HSE06 run on TiN(001)/m-ZrO2(010)/TiN(001) stack with 5.5 excess O nm⁻² and an interstitial O, 2.5 Å from the terminating plane of the electrode at interface 1, density per area 9.2×10¹³ cm⁻² (remark: one site in one model) finished: number of Bader electrons that the electrode gains from the defect = -0.93, Bader charge of the O atom = -1.15 e
LAK run on an O vacancy in a stack of amorphous HfO2 between TiN(001) electrodes with 5.2 more O per nm², 2.1 Å from the electrode's outer plane at interface 2, at a site bonded to 2 Hf + 1 Ti, 8.6×10¹³ per cm² (remark: one site in one model; includes another atom's leaving its site) finished: number of Bader electrons that the electrode gains from the defect = 0.82
LAK run on Si on Zr's site in a stack of orthorhombic Hf0.5Zr0.5O2 between W(001) electrodes with 6.0 more O per nm², 3.5 Å from the electrode's outer plane at interface 1, in the orthorhombic Hf0.5Zr0.5O2, at a site bonded to 7 O, 7.5×10¹³ per cm² (remark: one site in one model; the defect moves or rebonds away from this site) finished: number of Bader electrons that the electrode gains from the defect = -0.05, Bader charge of the Si atom = 3.33 e
HSE06 run on O vacancy (V_O) in an MIM stack of amorphous HfO2 with TaN(001) electrodes, 4.8 more O atoms/nm², distance to the outermost electrode plane 3.8 Å, interface 2, in am-HfO2, coordination 3 Hf, sheet density 8.0×10¹³ cm⁻² (remark: one site in one model) finished: number of Bader electrons that the electrode gains from the defect = 0.99, shortest distance across the vacancy, Hf-Hf = 3.37 Å
LAK run on interstitial-type O defect in an electrode/dielectric/electrode stack of Pt(111) and amorphous HfO2, 1.9 Å from the terminating plane of the electrode at interface 2, density per area 9.9×10¹³ cm⁻² (remark: one site in one model; run without spin) finished: number of Bader electrons that the electrode gains from the defect = -0.86, Bader charge of the O atom = -1.18 e
HSE06 run on oxygen vacancy in a metal-insulator-metal structure with amorphous HfO2 and W(110) electrodes, distance to the outermost electrode plane 4.1 Å, interface 1, in am-HfO2, coordination 4 Hf, sheet density 8.8×10¹³ cm⁻² (remark: one site in one model) finished: number of Bader electrons that the electrode gains from the defect = 0.79, shortest distance across the vacancy, Hf-Hf = 3.59 Å
LAK run on H on the O site of o-Hf0.5Zr0.5O2 sandwiched between TiN(111) electrodes having 5.6 more O per nm², in orthorhombic Hf0.5Zr0.5O2, 8.0 Å from the outermost electrode plane at interface 1, site coordinated by 2 Hf and 1 Zr, 6.3×10¹³ cm⁻² (remark: one site in one model; the defect moves or rebonds away from this site; includes another atom's leaving its site) finished: number of Bader electrons that the electrode gains from the defect = -0.37, Bader charge of the H atom = -0.57 e
r2SCAN run on O vacancy (V_O) in an MIM stack of amorphous Al2O3 with TiN(001) electrodes, 5.2 more O atoms/nm², distance to the outermost electrode plane 3.8 Å, interface 2, in am-Al2O3, coordination 3 Al, sheet density 8.6×10¹³ cm⁻² (remark: one site in one model) finished: number of Bader electrons that the electrode gains from the defect = 0.73, shortest distance across the vacancy, Al-Al = 3.22 Å
HSE06 run on Si-for-Al substitution in the amorphous Al2O3 layer of an Mo(110)-electrode stack, distance to the outermost electrode plane 3.1 Å, interface 1, in am-Al2O3, coordination 4 O, sheet density 8.9×10¹³ cm⁻² (remark: one site in one model) finished: number of Bader electrons that the electrode gains from the defect = 0.37, Bader charge of the Si atom = 3.30 e